DFT results

compound & space group & case & theory & avg. surface energy γ$_s$ [J m-2] & average isotropic surface stress (positive = tensile) [N/m] \\
\hline
Sc$_2$Ni intermetallic & No. 227 & (1 1 0) surface, Sc$_3$Ni$_2$-terminated, with Ni beneath and, on the other side, Ni-terminated, with 2 Sc beneath & DFT-r2SCAN & 1.56 & 0.5 \\
(0001)-oriented Ti$_2$SnC MAX phase surface & No. 194 & Sn-terminated, with Ti beneath and, on the other side, Ti-terminated, with C beneath & DFT-r2SCAN & 1.99 & 2.1 \\